Simulation summary

- HfTaSe4 in C2/m, sheet, 1 layer: PET-MAD-S 1.6 (machine-learned potential) (remark: doubtful: it includes the strain energy of another functional's geometry) heat of formation -1.17 eV atom⁻¹
- rhombohedral InGaTeS in R3m: PBE+D3(BJ) cell volume per atom 27.8 Å3/atom
- FeNiB2 in Amm2: DFT (PBEsol) electronic density of states near the Fermi level (within about 0.2 eV) 0.456 states/eV per atom, average Fermi velocity 3.009 10⁵ m/s, spin polarization ratio near the Fermi energy 5.86 %, maximum spin magnetic moment on a single atom 0.946 μ_B
- Sc2AlGaO6 in Cm: DFT (r2SCAN) ΔH_mix relative to ScAlO3 (C2/m) and ScGaO3 (C2/m) 5.352 meV atom⁻¹
- NbW2Mo3 in C2/m: DFT (r2SCAN) cell volume per atom 16.1 Å3/atom
- trigonal LaAl2Ge2 in P-3m1, In dopant on a Ge site, sublattice concentration 1/12: DFT (PBE) electronic density of states near the Fermi level (within about 0.4 eV) 0.365 states/eV per atom
- lonsdaleite (C) in P63/mmc, (10-11) surface, hydrogen-terminated film, 16.4 Å thick: PBE+D3 (remark: doubtful: it includes the strain energy of another functional's geometry) surface energy referenced to the bulk and molecular H2 -0.886 J/m²
- hexagonal CoAl in P63/mmc, In dopant on an Al site, 12.5% In substitution: DFT (PBEsol) cell parameter a 2.723 Å, unit-cell parameter c 7.710 Å, average of the 12 shortest interatomic distances from the doping site 2.646 Å, lattice volume change on a per-atom basis 3.924 %
- Ga2Al3As4Sb in R3m, (11-20) surface, 4.1 Å film: PBE+D3(BJ) electron affinity χ 3.57 eV
- α-Ti (0001) surface in P63/mmc, slab thickness = 11.6 Å: DFT (r2SCAN) work function Φ 4.61 eV [measured: work function = 4.45 eV (hcp, (0001) face)]
- orthorhombic GeSi3O8 in Cmmm, neutral vacant Si site (site 2 of 2), 24-atom supercell, elemental reference states: DFT (r2SCAN) (remark: doubtful) formation energy E_f 15.09 eV
- rhombohedral Hf3Si3N8 in R3, neutral vacant N site (next to 3 Si), 28-atom simulation cell: DFT (PBE) cell spin magnetic moment 0.999 μ_B, maximum spin magnetic moment on a single atom 0.074 μ_B